gaseous Zr(NMe2)⁻, triplet, anion of: (dimethylamido)zirconium / ωB97M-V//ωB97X-D3(BJ) (remark: the singlet is spin-contaminated, so the true gap is probably about twice this) / relative electronic energy of the singlet (triplet = 0) 0.25 eV